First-principles data

When AlTl₈ in C2/m is calculated with DFT (LDA), the DOS near E_F (about ±0.4 eV) is 0.439 states/eV per atom. When Au_Ni (site 3 of 3) in CrNi₇ in P6̄m2 (1 out of 21) is calculated with MS-B86bl, the DOS near E_F (about ±0.4 eV) is 1.290 states/eV per atom, the spin polarisation near the Fermi level is -21.01 %, the total spin magnetic moment of the cell is 19.57 μB and the max. atomic spin moment m_s is 2.545 μB. When Hf6In5Sb in Cmmm is calculated with TASK, the DOS near E_F (about ±0.4 eV) is 0.463 states/eV per atom. We ran DFT-r2SCAN on In substituting for Pd in TaPd in P4/nmm (1 in 16) and found that its DOS near E_F (about ±0.4 eV) is 0.647 states/eV per atom. We ran DFT-HSE06 on AlAsIn₂N₂ in P3m1 and found that its DOS near E_F (about ±0.4 eV) is 0.060 states/eV per atom. We ran DFT-r2SCAN on W substituting for Mo (site 1 of 4) in TaMo3 in P4/mmm (1 in 24) and found that its DOS near E_F (about ±0.4 eV) is 0.500 states/eV per atom. We ran OFR2 on Be_Al in C11b AlCr₂ (1 out of 9) and found that its DOS near E_F (about ±0.4 eV) is 0.745 states/eV per atom. When La2Cu3ZnSn4 in P-4m2 is calculated with DFT-PBEsol, the DOS near E_F (about ±0.4 eV) is 0.300 states/eV per atom. We ran DFT-r2SCAN on neutral Pt_Co (next to 2 Co, 8 Cu and 2 Pt) in Co₂Cu₅Pt in Cmmm (32-atom supercell) and found that its DOS near E_F (about ±0.4 eV) is 0.508 states/eV per atom, its spin polarisation near the Fermi level is -39.74 %, its total spin magnetic moment of the cell is 13.93 μB and its max. atomic spin moment m_s is 2.008 μB. When As₃MoNb in C2/m is calculated with DFT-PBEsol, the DOS near E_F (about ±0.4 eV) is 0.460 states/eV per atom. When C_O in rutile O₂Ru (1 out of 16) is calculated with optB88-vdW, the DOS near E_F (about ±0.4 eV) is 0.693 states/eV per atom. We ran DFT-PBEsol on Sb substituting for Mo in MoP in P3m1 (1 in 18) and found that its DOS near E_F (about ±0.4 eV) is 0.414 states/eV per atom. When O₄V₂Zn in P3m1 is calculated with PBEsol+SOC, the DOS near E_F (about ±0.4 eV) is 0.595 states/eV per atom, the max. atomic spin moment m_s is 1.881 μB and the largest orbital moment magnitude on any atom is 0.042 μB. Experiment gives O4V2Zn (spinel) an ordered moment of 0.6 μB (for V, approximate, below Néel temperature). When Au₃InPd in C2/c is calculated with DFT-HSE06, the DOS near E_F (about ±0.4 eV) is 0.236 states/eV per atom. When Bi_Sn (6-fold site) in Sn₆V₆Y in P6/mmm (1 out of 18) is calculated with DFT-HSE06, the DOS near E_F (about ±0.4 eV) is 0.379 states/eV per atom. When Re substituting for Pd in Pd in Fm-3m (3.7% Re) is calculated with DFT-HSE06, the DOS near E_F (about ±0.4 eV) is 1.080 states/eV per atom. When S_Sb (site 3 of 3) in AsIn₆Sb₅ in P1̄ (1 out of 10) is calculated with r²SCAN+SOC, the DOS near E_F (about ±0.4 eV) is 0.465 states/eV per atom. We ran HISS on neutral V_Ca in Ca₂Pt₃RhSn₄ in P4̄m2 (30-atom supercell) and found that its DOS near E_F (about ±0.4 eV) is 0.335 states/eV per atom. When Ca₁₀PbSb₅ in Amm2 (intermediate defect pair) is calculated with DFT-PBEsol (remark: doubtful: the average over energy may be far from the value at the Fermi level itself, and can even change the other way), the DOS near E_F (about ±0.4 eV) is 0.294 states/eV per atom. When CoCu₃Ti₄ in P4mm is calculated with DFT-HSE06, the DOS near E_F (about ±0.4 eV) is 0.513 states/eV per atom. When Sb_In (site 1 of 2) in ordered In₀.₆Ga₀.₄Te in C2/m (Sb doping level: 16.7%) is calculated with DFT-PBEsol, the DOS near E_F (about ±0.4 eV) is 0.413 states/eV per atom. We ran DFT-HSE06 on Sc_Mo in δ1-MoN (Sc doping level: 12.5%) and found that its DOS near E_F (about ±0.4 eV) is 0.344 states/eV per atom. We ran DFT-PBEsol on Li_Pd (site 1 of 4) in Ag₂CrPd₉ in P4/mmm (1 out of 18) (remark: not the ground state) and found that its DOS near E_F (about ±0.4 eV) is 1.003 states/eV per atom, its spin polarisation near the Fermi level is 20.15 %, its total spin magnetic moment of the cell is 5.488 μB and its max. atomic spin moment m_s is 2.672 μB. We ran DFT (LDA) on Rh₃V in Pm3̄m and found that its DOS near E_F (about ±0.4 eV) is 0.773 states/eV per atom.